| Crystal | Case | Method | Remark | O K-edge NEXAFS onset shift referenced to the same atom without the defect [eV] | Centre-of-gravity shift of the O K-edge absorption spectrum with respect to the same atom in the defect-free cell [eV] |
|---|---|---|---|---|---|
| underdense amorphous InGaZnO4 of density 4.75 g/cm³ | O atom (neighbours Ga at 1.83 Å (which has 4 O), Zn at 1.90 Å (3 O), In at 2.10 Å (5 O); 2.88 Å from the defect) at an O vacancy (charge +2; the missing O was bonded to 2 Ga and 1 Zn; nearest metals Ga at 2.5 Å, Ga at 2.9 Å, Zn at 3.0 Å, Ga at 3.6 Å and In at 3.8 Å) | r2SCAN with half a core hole | such values missed their lab check; a learned potential made the glass | 0.66 | 0.00 |
| amorphous indium-zinc oxide (5:1 In:Zn) | O atom (neighbours In at 2.15 Å (which has 5 O), In at 2.19 Å (5 O), In at 2.23 Å (5 O), In at 2.62 Å (5 O); 1.94 Å from the defect) at an O vacancy (charge 0; the missing O was bonded to 4 In; nearest metals In at 2.0 Å, In at 2.1 Å, In at 2.3 Å, In at 2.4 Å and In at 3.5 Å) | r2SCAN with a full core hole | such values missed their lab check; a learned potential made the glass; it may ionize in a larger cell | -0.23 | -0.49 |
| amorphous indium-gallium oxide (2:1 In:Ga) | O atom (of a hydroxyl; neighbours In at 2.19 Å (which has 6 O), In at 2.23 Å (6 O), In at 2.40 Å (5 O); H at 0.980 Å; 0.98 Å from the defect) at interstitial H (charge +1; as a hydroxyl; nearest metals In at 2.6 Å, In at 2.6 Å, In at 2.9 Å, In at 3.2 Å and Ga at 3.4 Å) | r2SCAN with a full core hole | such values missed their lab check; a learned potential made the glass | 1.75 | 0.50 |
| amorphous phase of In-Ga-Zn-O with 5:1:6 cation stoichiometry | O atom (of a hydroxyl; neighbours Zn at 1.96 Å (which has 4 O), Zn at 1.99 Å (4 O), In at 2.18 Å (4 O); H at 1.008 Å; 1.01 Å from the defect) at interstitial H (charge +1; as a hydroxyl; nearest metals Zn at 2.4 Å, Zn at 2.4 Å, In at 2.6 Å, Ga at 2.7 Å and In at 2.9 Å) | LAK with a full core hole on r2SCAN geometries | such values missed their lab check; a learned potential made the glass | 2.28 | 1.10 |